Computed values

According to one-shot HSE06 on r2SCAN+rVV10 orbitals and geometries, an unsupported (011) nanosheet comprising 8 cationic layers of orthorhombic Pca21-HfO2 (polar direction c, 37 Å² surface cell with 1 F⁻ attached to the positive face and 1 O exchanged for F on the negative face) (remark: not checked against measurements; rough, as the bare film leaves this phase) has a surface charge-pair formation energy E_f with respect to the clean film (per pair, HF in, H2O out, favorable if negative) of -1.918 eV.